Calculated properties

| crystal | space group | system | theory | remark | surface energy [J/m²] |
|---|---|---|---|---|---|
| Pb2CdSnSe4 | R3m | (11-20) surface, 10.5 Å film | vdW-DF-cx | doubtful: it includes the strain energy of another functional's geometry | 0.53 |
| C14 Laves phase Ag2K | - | (10-10) face, 9.9 Å thin film | LDA | doubtful: it includes the strain energy of another functional's geometry | 0.63 |
| layered antiperovskite Na4OI2 | - | (100) face, 4.6 Å thin film | MS-PBEl | doubtful: it includes the strain energy of another functional's geometry | 0.20 |
| SrCa2Zn2Ga2 | R-3m | (11-20) surface, 6.7 Å film | PBEsol | - | 0.91 |
| Co2La2Mg | P4/mbm | (100) face, 10.9 Å thin film | HSE06 | doubtful: it includes the strain energy of another functional's geometry | 0.67 |
| Rh3Nb2Mg | P4/mmm | (110) face, 8.3 Å thin film | PET-OMAD-S (machine-learned potential) | - | 2.06 |
| AgAl | P21/m | (001) surface, 19.9 Å film | PET-OMat-S (machine-learned potential) | - | 0.86 |
| Na3TaS4 | I-42m | (100) surface, 6.2 Å film | SevenNet-0 (machine-learned potential) | - | 0.20 |
| cobalt phosphosulfide (CoPS) | Pca21 | (100) face, 8.0 Å thin film | SevenNet-0 (machine-learned potential) | - | 0.61 |
| RuRh2Co | R-3m | (11-20) surface, 6.6 Å film | MACE-MPA-0 (machine-learned potential) | - | 2.40 |
| CdPb2SeTe2 | P3m1 | (11-20) face, 8.7 Å thin film | r2SCAN | - | 0.20 |
| TiPdNiAl | F-43m | (110) surface, 10.6 Å film | r2SCAN | - | 1.73 |
| Al2GaMg2 | P2/m | (001) face, 6.9 Å thin film | PBEsol | - | 0.93 |
| MgZn4S4Se | Imm2 | (100) surface, 3.9 Å film | r2SCAN | - | 0.44 |
| Au6PdMg | I4/mmm | (100) face, 10.0 Å thin film | PET-OMAD-S (machine-learned potential) | - | 1.33 |
| Ru7Ta6 | R-3m | (10-11) face, 13.1 Å thin film | WC | doubtful: it includes the strain energy of another functional's geometry | 2.94 |
| Ca4Se3 | R-3m | (10-11) surface, 10.6 Å film | r2SCAN | - | 0.97 |
| NbAlSc2O7 | Cm | (010) face, 4.4 Å thin film | vdW-DF3-opt1 | doubtful: it includes the strain energy of another functional's geometry | 1.49 |
| lithium azide (LiN3) | C2/m | (010) surface, 6.6 Å film | r2SCAN | - | 0.24 |
| Ni5Ta | C2/m | (100) face, 7.6 Å thin film | EAM (force field) | - | 2.01 |
| CuTiGeSi | P4/nmm | (100) face, 3.6 Å thin film | r2SCAN+rVV10 | - | 1.69 |
| Zn2CdMgSe4 | Cm | (010) face, 8.2 Å thin film | PET-OMat-S (machine-learned potential) | - | 0.30 |
| Sc6TeO12 | R-3 | (10-11) face, 11.8 Å thin film | TM | doubtful: it includes the strain energy of another functional's geometry | 1.66 |
| PtCo2W | I-4m2 | (100) face, 3.7 Å thin film | SevenNet-l3i5 (machine-learned potential) | - | 2.42 |
| Y3Ge2 | P4/mbm | (101) face, 3.7 Å thin film | PBEsol | - | 1.50 |
| RuOsP4 | P2/m | (110) face, 5.0 Å thin film | r2SCAN | - | 1.09 |
| TiAgAl2 | P4mm | (110) surface, 10.5 Å film | HSE06 | doubtful: it includes the strain energy of another functional's geometry | 1.31 |
| HfAg | P4/nmm | (001) surface, 6.5 Å film | GAM | - | 3.35 |
| Al2Y6C | Fm-3m | (111) face, 5.5 Å thin film | HSE06 | doubtful: it includes the strain energy of another functional's geometry | 1.08 |
| InAgAu | I4mm | (100) face, 10.7 Å thin film | r2SCAN | - | 0.78 |
| Bi3AsSe3 | P21/m | (010) face, 8.4 Å thin film | r2SCAN | - | 0.28 |
| Zn2Ca2SrSi2 | R-3m | (11-20) face, 4.2 Å thin film | HSE12s | doubtful: it includes the strain energy of another functional's geometry | 0.85 |